gaseous InMe(NHtBu), name: (tert-butylamido)(methyl)indium by G0W0@ωB97X-D3(BJ)//ωB97X-D3(BJ) (remark: not checked against measurements) → E$_{B}$ of occupied level 13 (numbered from the HOMO, degenerate levels grouped) 15.7 eV, E$_{B}$ of occupied level 14 (numbered from the HOMO, degenerate levels grouped) 18.0 eV, E$_{B}$ of occupied level 15 (numbered from the HOMO, degenerate levels grouped) 21.5 eV, E$_{B}$ of occupied level 16 (numbered from the HOMO, degenerate levels grouped) 22.2 eV, E$_{B}$ of occupied level 17 (numbered from the HOMO, degenerate levels grouped) 23.0 eV, E$_{B}$ of occupied level 18 (numbered from the HOMO, degenerate levels grouped) 23.8 eV
gaseous Sb(OH)2, name: dihydroxoantimony by G0W0@ωB97X-D3(BJ)//ωB97X-D3(BJ) (remark: not checked against measurements) → E$_{B}$ of occupied level 13 (numbered from the HOMO, degenerate levels grouped) 19.0 eV, E$_{B}$ of occupied level 14 (numbered from the HOMO, degenerate levels grouped) 30.6 eV
gaseous WCp(CO), name: carbonyl(cyclopentadienyl)tungsten by G0W0@ωB97X-D3(BJ)//ωB97X-D3(BJ) (remark: not checked against measurements; a ground state's spin is unsure) → E$_{B}$ of occupied level 13 (numbered from the HOMO, degenerate levels grouped) 18.0 eV, E$_{B}$ of occupied level 14 (numbered from the HOMO, degenerate levels grouped) 18.1 eV, E$_{B}$ of occupied level 15 (numbered from the HOMO, degenerate levels grouped) 18.3 eV, E$_{B}$ of occupied level 16 (numbered from the HOMO, degenerate levels grouped) 18.6 eV, E$_{B}$ of occupied level 17 (numbered from the HOMO, degenerate levels grouped) 23.2 eV, E$_{B}$ of occupied level 18 (numbered from the HOMO, degenerate levels grouped) 27.6 eV
gaseous FeOCl, name: chlorooxoiron by G0W0@ωB97X-D3(BJ)//ωB97X-D3(BJ) (remark: not checked against measurements; a ground state's spin is unsure) → E$_{B}$ of occupied level 13 (numbered from the HOMO, degenerate levels grouped) 27.5 eV, E$_{B}$ of occupied level 14 (numbered from the HOMO, degenerate levels grouped) 29.4 eV
gaseous HfI(NMe2)3, name: tris(dimethylamido)iodohafnium by G0W0@ωB97X-D3(BJ)//ωB97X-D3(BJ) (remark: not checked against measurements) → E$_{B}$ of occupied level 13 (numbered from the HOMO, degenerate levels grouped) 19.9 eV, E$_{B}$ of occupied level 14 (numbered from the HOMO, degenerate levels grouped) 23.0 eV, E$_{B}$ of occupied level 15 (numbered from the HOMO, degenerate levels grouped) 27.2 eV
gaseous NbF5(NCMe), name: (acetonitrile)pentafluoroniobium by G0W0@ωB97X-D3(BJ)//ωB97X-D3(BJ) (remark: not checked against measurements) → E$_{B}$ of occupied level 13 (numbered from the HOMO, degenerate levels grouped) 30.6 eV, E$_{B}$ of occupied level 14 (numbered from the HOMO, degenerate levels grouped) 34.9 eV, E$_{B}$ of occupied level 15 (numbered from the HOMO, degenerate levels grouped) 35.9 eV
gaseous RhF(CO)3, name: tricarbonylfluororhodium by G0W0@ωB97X-D3(BJ)//ωB97X-D3(BJ) (remark: not checked against measurements) → E$_{B}$ of occupied level 13 (numbered from the HOMO, degenerate levels grouped) 20.2 eV, E$_{B}$ of occupied level 14 (numbered from the HOMO, degenerate levels grouped) 20.4 eV, E$_{B}$ of occupied level 15 (numbered from the HOMO, degenerate levels grouped) 32.9 eV, E$_{B}$ of occupied level 16 (numbered from the HOMO, degenerate levels grouped) 35.5 eV, E$_{B}$ of occupied level 17 (numbered from the HOMO, degenerate levels grouped) 36.4 eV
gaseous NO2, name: nitrogen dioxide by G0W0@ωB97X-D3(BJ)//ωB97X-D3(BJ) (remark: not checked against measurements) → E$_{B}$ of occupied level 13 (numbered from the HOMO, degenerate levels grouped) 34.1 eV, E$_{B}$ of occupied level 14 (numbered from the HOMO, degenerate levels grouped) 35.0 eV, E$_{B}$ of occupied level 15 (numbered from the HOMO, degenerate levels grouped) 39.3 eV
gaseous WCl5(SMe), name: pentachloro(methanethiolato)tungsten by G0W0@ωB97X-D3(BJ)//ωB97X-D3(BJ) (remark: not checked against measurements) → E$_{B}$ of occupied level 13 (numbered from the HOMO, degenerate levels grouped) 15.5 eV, E$_{B}$ of occupied level 14 (numbered from the HOMO, degenerate levels grouped) 15.9 eV, E$_{B}$ of occupied level 15 (numbered from the HOMO, degenerate levels grouped) 21.0 eV, E$_{B}$ of occupied level 16 (numbered from the HOMO, degenerate levels grouped) 24.7 eV, E$_{B}$ of occupied level 17 (numbered from the HOMO, degenerate levels grouped) 24.8 eV, E$_{B}$ of occupied level 18 (numbered from the HOMO, degenerate levels grouped) 25.1 eV
gaseous SiH(NiPr2), name: (diisopropylamido)hydridosilicon by G0W0@ωB97X-D3(BJ)//ωB97X-D3(BJ) → E$_{B}$ of occupied level 13 (numbered from the HOMO, degenerate levels grouped) 16.1 eV, E$_{B}$ of occupied level 14 (numbered from the HOMO, degenerate levels grouped) 16.9 eV, E$_{B}$ of occupied level 15 (numbered from the HOMO, degenerate levels grouped) 18.9 eV
gaseous Rh(O)H2, name: dihydridooxorhodium by G0W0@ωB97X-D3(BJ)//ωB97X-D3(BJ) (remark: not checked against measurements) → E$_{B}$ of occupied level 13 (numbered from the HOMO, degenerate levels grouped) 14.7 eV, E$_{B}$ of occupied level 14 (numbered from the HOMO, degenerate levels grouped) 27.8 eV, E$_{B}$ of occupied level 15 (numbered from the HOMO, degenerate levels grouped) 29.0 eV
gaseous InMe(NMe2), name: (dimethylamido)(methyl)indium by G0W0@ωB97X-D3(BJ)//ωB97X-D3(BJ) (remark: not checked against measurements) → E$_{B}$ of occupied level 13 (numbered from the HOMO, degenerate levels grouped) 19.4 eV, E$_{B}$ of occupied level 14 (numbered from the HOMO, degenerate levels grouped) 21.6 eV, E$_{B}$ of occupied level 15 (numbered from the HOMO, degenerate levels grouped) 22.4 eV, E$_{B}$ of occupied level 16 (numbered from the HOMO, degenerate levels grouped) 23.9 eV, E$_{B}$ of occupied level 17 (numbered from the HOMO, degenerate levels grouped) 26.9 eV
gaseous HfCl2(OMe), name: dichloro(methoxo)hafnium by G0W0@ωB97X-D3(BJ)//ωB97X-D3(BJ) (remark: not checked against measurements) → E$_{B}$ of occupied level 13 (numbered from the HOMO, degenerate levels grouped) 31.0 eV
gaseous BMeEt, name: ethyl(methyl)boron by G0W0@ωB97X-D3(BJ)//ωB97X-D3(BJ) (remark: not checked against measurements) → E$_{B}$ of occupied level 13 (numbered from the HOMO, degenerate levels grouped) 22.9 eV, E$_{B}$ of occupied level 14 (numbered from the HOMO, degenerate levels grouped) 24.3 eV
gaseous CoCp(CO)(OH2), name: aqua(carbonyl)(cyclopentadienyl)cobalt by G0W0@ωB97X-D3(BJ)//ωB97X-D3(BJ) (remark: not checked against measurements; a ground state's spin is unsure) → E$_{B}$ of occupied level 13 (numbered from the HOMO, degenerate levels grouped) 13.0 eV, E$_{B}$ of occupied level 14 (numbered from the HOMO, degenerate levels grouped) 13.3 eV, E$_{B}$ of occupied level 15 (numbered from the HOMO, degenerate levels grouped) 13.3 eV, E$_{B}$ of occupied level 16 (numbered from the HOMO, degenerate levels grouped) 13.5 eV, E$_{B}$ of occupied level 17 (numbered from the HOMO, degenerate levels grouped) 13.8 eV, E$_{B}$ of occupied level 18 (numbered from the HOMO, degenerate levels grouped) 15.1 eV
gaseous GeH2(py), name: dihydrido(pyridine)germanium by G0W0@ωB97X-D3(BJ)//ωB97X-D3(BJ) (remark: not checked against measurements) → E$_{B}$ of occupied level 13 (numbered from the HOMO, degenerate levels grouped) 21.5 eV, E$_{B}$ of occupied level 14 (numbered from the HOMO, degenerate levels grouped) 25.1 eV, E$_{B}$ of occupied level 15 (numbered from the HOMO, degenerate levels grouped) 26.2 eV, E$_{B}$ of occupied level 16 (numbered from the HOMO, degenerate levels grouped) 30.2 eV
gaseous BMe2(NiPr2), name: (diisopropylamino)dimethylborane by G0W0@ωB97X-D3(BJ)//ωB97X-D3(BJ) → E$_{B}$ of occupied level 13 (numbered from the HOMO, degenerate levels grouped) 14.3 eV, E$_{B}$ of occupied level 14 (numbered from the HOMO, degenerate levels grouped) 15.0 eV, E$_{B}$ of occupied level 15 (numbered from the HOMO, degenerate levels grouped) 16.0 eV, E$_{B}$ of occupied level 16 (numbered from the HOMO, degenerate levels grouped) 16.7 eV, E$_{B}$ of occupied level 17 (numbered from the HOMO, degenerate levels grouped) 18.8 eV, E$_{B}$ of occupied level 18 (numbered from the HOMO, degenerate levels grouped) 19.8 eV
gaseous YCl2(NEt2), name: dichloro(diethylamido)yttrium by G0W0@ωB97X-D3(BJ)//ωB97X-D3(BJ) (remark: not checked against measurements) → E$_{B}$ of occupied level 13 (numbered from the HOMO, degenerate levels grouped) 16.2 eV, E$_{B}$ of occupied level 14 (numbered from the HOMO, degenerate levels grouped) 16.7 eV, E$_{B}$ of occupied level 15 (numbered from the HOMO, degenerate levels grouped) 16.7 eV, E$_{B}$ of occupied level 16 (numbered from the HOMO, degenerate levels grouped) 19.5 eV, E$_{B}$ of occupied level 17 (numbered from the HOMO, degenerate levels grouped) 21.1 eV, E$_{B}$ of occupied level 18 (numbered from the HOMO, degenerate levels grouped) 23.3 eV
gaseous ZrCp(NMe2)2, name: (cyclopentadienyl)bis(dimethylamido)zirconium by G0W0@ωB97X-D3(BJ)//ωB97X-D3(BJ) (remark: not checked against measurements) → E$_{B}$ of occupied level 13 (numbered from the HOMO, degenerate levels grouped) 14.9 eV, E$_{B}$ of occupied level 14 (numbered from the HOMO, degenerate levels grouped) 15.1 eV, E$_{B}$ of occupied level 15 (numbered from the HOMO, degenerate levels grouped) 15.3 eV, E$_{B}$ of occupied level 16 (numbered from the HOMO, degenerate levels grouped) 15.7 eV, E$_{B}$ of occupied level 17 (numbered from the HOMO, degenerate levels grouped) 17.4 eV, E$_{B}$ of occupied level 18 (numbered from the HOMO, degenerate levels grouped) 17.9 eV
gaseous SiF3(OAc), name: (acetato)trifluorosilane by G0W0@ωB97X-D3(BJ)//ωB97X-D3(BJ) → E$_{B}$ of occupied level 13 (numbered from the HOMO, degenerate levels grouped) 18.6 eV, E$_{B}$ of occupied level 14 (numbered from the HOMO, degenerate levels grouped) 18.7 eV, E$_{B}$ of occupied level 15 (numbered from the HOMO, degenerate levels grouped) 20.0 eV
gaseous WBr5, name: tungsten pentabromide by G0W0@ωB97X-D3(BJ)//ωB97X-D3(BJ) (remark: not checked against measurements) → E$_{B}$ of occupied level 13 (numbered from the HOMO, degenerate levels grouped) 23.7 eV, E$_{B}$ of occupied level 14 (numbered from the HOMO, degenerate levels grouped) 24.4 eV, E$_{B}$ of occupied level 15 (numbered from the HOMO, degenerate levels grouped) 25.1 eV
gaseous Cu(O2CH), name: (formato)copper by G0W0@ωB97X-D3(BJ)//ωB97X-D3(BJ) (remark: not checked against measurements) → E$_{B}$ of occupied level 13 (numbered from the HOMO, degenerate levels grouped) 32.7 eV
gaseous MnMe(CO)2, name: dicarbonyl(methyl)manganese by G0W0@ωB97X-D3(BJ)//ωB97X-D3(BJ) (remark: not checked against measurements) → E$_{B}$ of occupied level 13 (numbered from the HOMO, degenerate levels grouped) 16.1 eV, E$_{B}$ of occupied level 14 (numbered from the HOMO, degenerate levels grouped) 16.4 eV, E$_{B}$ of occupied level 15 (numbered from the HOMO, degenerate levels grouped) 19.4 eV, E$_{B}$ of occupied level 16 (numbered from the HOMO, degenerate levels grouped) 20.7 eV, E$_{B}$ of occupied level 17 (numbered from the HOMO, degenerate levels grouped) 35.2 eV
gaseous SnMe2(CF3), name: dimethyl(trifluoromethyl)tin by G0W0@ωB97X-D3(BJ)//ωB97X-D3(BJ) (remark: not checked against measurements) → E$_{B}$ of occupied level 13 (numbered from the HOMO, degenerate levels grouped) 15.3 eV, E$_{B}$ of occupied level 14 (numbered from the HOMO, degenerate levels grouped) 16.2 eV, E$_{B}$ of occupied level 15 (numbered from the HOMO, degenerate levels grouped) 18.8 eV, E$_{B}$ of occupied level 16 (numbered from the HOMO, degenerate levels grouped) 19.3 eV, E$_{B}$ of occupied level 17 (numbered from the HOMO, degenerate levels grouped) 22.5 eV, E$_{B}$ of occupied level 18 (numbered from the HOMO, degenerate levels grouped) 22.6 eV
gaseous SiH3(iPr-amd), name: (N,N'-diisopropylacetamidinato)silane by G0W0@ωB97X-D3(BJ)//ωB97X-D3(BJ) → E$_{B}$ of occupied level 13 (numbered from the HOMO, degenerate levels grouped) 14.6 eV, E$_{B}$ of occupied level 14 (numbered from the HOMO, degenerate levels grouped) 15.2 eV, E$_{B}$ of occupied level 15 (numbered from the HOMO, degenerate levels grouped) 15.4 eV, E$_{B}$ of occupied level 16 (numbered from the HOMO, degenerate levels grouped) 15.8 eV, E$_{B}$ of occupied level 17 (numbered from the HOMO, degenerate levels grouped) 16.8 eV, E$_{B}$ of occupied level 18 (numbered from the HOMO, degenerate levels grouped) 16.8 eV
gaseous SnCl2(OMe), name: dichloro(methoxo)tin by G0W0@ωB97X-D3(BJ)//ωB97X-D3(BJ) (remark: not checked against measurements) → E$_{B}$ of occupied level 13 (numbered from the HOMO, degenerate levels grouped) 15.0 eV, E$_{B}$ of occupied level 14 (numbered from the HOMO, degenerate levels grouped) 15.6 eV, E$_{B}$ of occupied level 15 (numbered from the HOMO, degenerate levels grouped) 15.8 eV, E$_{B}$ of occupied level 16 (numbered from the HOMO, degenerate levels grouped) 17.0 eV, E$_{B}$ of occupied level 17 (numbered from the HOMO, degenerate levels grouped) 17.3 eV, E$_{B}$ of occupied level 18 (numbered from the HOMO, degenerate levels grouped) 22.4 eV
gaseous InMe(iPr), name: isopropyl(methyl)indium by G0W0@ωB97X-D3(BJ)//ωB97X-D3(BJ) (remark: not checked against measurements) → E$_{B}$ of occupied level 13 (numbered from the HOMO, degenerate levels grouped) 21.3 eV, E$_{B}$ of occupied level 14 (numbered from the HOMO, degenerate levels grouped) 22.2 eV, E$_{B}$ of occupied level 15 (numbered from the HOMO, degenerate levels grouped) 23.6 eV, E$_{B}$ of occupied level 16 (numbered from the HOMO, degenerate levels grouped) 23.9 eV, E$_{B}$ of occupied level 17 (numbered from the HOMO, degenerate levels grouped) 24.6 eV
gaseous CrCp2, name: bis(cyclopentadienyl)chromium by G0W0@ωB97X-D3(BJ)//ωB97X-D3(BJ) (remark: not checked against measurements) → E$_{B}$ of occupied level 13 (numbered from the HOMO, degenerate levels grouped) 17.8 eV, E$_{B}$ of occupied level 14 (numbered from the HOMO, degenerate levels grouped) 22.4 eV, E$_{B}$ of occupied level 15 (numbered from the HOMO, degenerate levels grouped) 26.8 eV
gaseous Zn(OtBu), name: (tert-butoxo)zinc by G0W0@ωB97X-D3(BJ)//ωB97X-D3(BJ) (remark: not checked against measurements) → E$_{B}$ of occupied level 13 (numbered from the HOMO, degenerate levels grouped) 15.3 eV, E$_{B}$ of occupied level 14 (numbered from the HOMO, degenerate levels grouped) 17.0 eV, E$_{B}$ of occupied level 15 (numbered from the HOMO, degenerate levels grouped) 17.2 eV, E$_{B}$ of occupied level 16 (numbered from the HOMO, degenerate levels grouped) 18.3 eV, E$_{B}$ of occupied level 17 (numbered from the HOMO, degenerate levels grouped) 22.3 eV, E$_{B}$ of occupied level 18 (numbered from the HOMO, degenerate levels grouped) 24.4 eV
gaseous FeH(CO)4, name: tetracarbonylhydridoiron by G0W0@ωB97X-D3(BJ)//ωB97X-D3(BJ) (remark: not checked against measurements) → E$_{B}$ of occupied level 13 (numbered from the HOMO, degenerate levels grouped) 17.1 eV, E$_{B}$ of occupied level 14 (numbered from the HOMO, degenerate levels grouped) 19.2 eV, E$_{B}$ of occupied level 15 (numbered from the HOMO, degenerate levels grouped) 19.8 eV, E$_{B}$ of occupied level 16 (numbered from the HOMO, degenerate levels grouped) 35.2 eV
gaseous InF(NH2), name: amidofluoroindium by G0W0@ωB97X-D3(BJ)//ωB97X-D3(BJ) (remark: not checked against measurements) → E$_{B}$ of occupied level 13 (numbered from the HOMO, degenerate levels grouped) 33.9 eV
gaseous WF6(SMe2), name: (dimethyl sulfide)hexafluorotungsten by G0W0@ωB97X-D3(BJ)//ωB97X-D3(BJ) (remark: not checked against measurements) → E$_{B}$ of occupied level 13 (numbered from the HOMO, degenerate levels grouped) 16.4 eV, E$_{B}$ of occupied level 14 (numbered from the HOMO, degenerate levels grouped) 16.5 eV, E$_{B}$ of occupied level 15 (numbered from the HOMO, degenerate levels grouped) 17.3 eV, E$_{B}$ of occupied level 16 (numbered from the HOMO, degenerate levels grouped) 17.6 eV, E$_{B}$ of occupied level 17 (numbered from the HOMO, degenerate levels grouped) 17.7 eV, E$_{B}$ of occupied level 18 (numbered from the HOMO, degenerate levels grouped) 18.1 eV